According to DFT-r2SCAN, 6H-SiC (space group P63mc) (started as P63mc) (remark: doubtful: it includes the strain energy of another functional's geometry) has an energy per atom referenced to the R3m structure of -0.37 meV atom⁻¹.